Calculations on the reaction N-H* + SiH2I2 → N-SiH2I* + HI (first ligand exchange) on β-Si3N4(0001) with mixed NH2 (6.0 per nm²) and NH (6.0 per nm²) termination (1.50 nm² supercell) with ωB97M-V//r2SCAN+rVV10 (remark: r2SCAN+rVV10 missed its lab check on barriers) yield an activation barrier (from the adsorbed state) of 0.24 eV, a transition-state energy (relative to the separated reactants) of -0.45 eV, a reverse barrier (from the adsorbed products) of 0.62 eV and an overall barrier (largest rise from any state to a later one, desorption included) of 0.84 eV.